Crystal	Symmetry	Theory	Result
trigonal Ru$_{3}$Hf$_{2}$Sc	P$\bar{3}$m1	r2SCAN	absorptive part of the interband relative permittivity at 3 eV 16; absorptive part of the interband relative permittivity at 5 eV 16
tetragonal Al$_{4}$Fe$_{5}$	I4/mmm	r2SCAN	absorptive part of the interband relative permittivity at 0.5 eV 68; absorptive part of the interband relative permittivity at 0.75 eV 61; absorptive part of the interband relative permittivity at 1 eV 31; absorptive part of the interband relative permittivity at 1.25 eV 28; absorptive part of the interband relative permittivity at 1.5 eV 19; absorptive part of the interband relative permittivity at 2 eV 15
BaCu2Au9	I41/amd	r2SCAN	absorptive part of the interband relative permittivity at 0.5 eV 128; absorptive part of the interband relative permittivity at 0.75 eV 84; absorptive part of the interband relative permittivity at 1 eV 41; absorptive part of the interband relative permittivity at 1.25 eV 24; absorptive part of the interband relative permittivity at 1.5 eV 17; absorptive part of the interband relative permittivity at 2 eV 8.1
orthorhombic Zn$_{2}$Au$_{9}$Sc$_{3}$	Immm	r2SCAN	absorptive part of the interband relative permittivity at 3 eV 11; absorptive part of the interband relative permittivity at 5 eV 7.6
orthorhombic ZnPd$_{2}$Ba	Pmmn	r2SCAN	absorptive part of the interband relative permittivity at 0.5 eV 44; absorptive part of the interband relative permittivity at 0.75 eV 28; absorptive part of the interband relative permittivity at 1 eV 19; absorptive part of the interband relative permittivity at 1.25 eV 14; absorptive part of the interband relative permittivity at 1.5 eV 19; absorptive part of the interband relative permittivity at 2 eV 11
tetragonal CuPd$_{12}$Sc$_{3}$	P4/mmm	r2SCAN	absorptive part of the interband relative permittivity at 0.5 eV 49; absorptive part of the interband relative permittivity at 0.75 eV 35; absorptive part of the interband relative permittivity at 1 eV 22; absorptive part of the interband relative permittivity at 1.25 eV 20; absorptive part of the interband relative permittivity at 1.5 eV 16; absorptive part of the interband relative permittivity at 2 eV 22
orthorhombic AlWB$_{4}$	Immm	r2SCAN	absorptive part of the interband relative permittivity at 3 eV 12; absorptive part of the interband relative permittivity at 5 eV 13
cubic Zn$_{13}$K	Fm$\bar{3}$c	r2SCAN	absorptive part of the interband relative permittivity at 0.5 eV 20; absorptive part of the interband relative permittivity at 0.75 eV 68; absorptive part of the interband relative permittivity at 1 eV 66; absorptive part of the interband relative permittivity at 1.25 eV 81; absorptive part of the interband relative permittivity at 1.5 eV 55; absorptive part of the interband relative permittivity at 2 eV 34